Simulation summary

At the PBEsol level, CoNiPt2 (P2/m) shows an average Pt-site bond length (12 nearest neighbors) of 2.642 Å. According to PBE, Pt7Cu3 (C2) has an average Pt-site bond length (12 nearest neighbors) of 2.760 Å. At the PBEsol level, AgCu2Pt (P2) shows an average Pt-site bond length (12 nearest neighbors) of 2.694 Å. At the LDA level, MoPt5 (Cm) shows an average Pt-site bond length (12 nearest neighbors) of 2.758 Å. According to PBEsol, Ag5Pt3 (Pm) has an average Pt-site bond length (12 nearest neighbors) of 2.813 Å. At the PBE level, Cu5Pt3 (P2/m) shows an average Pt-site bond length (12 nearest neighbors) of 2.679 Å.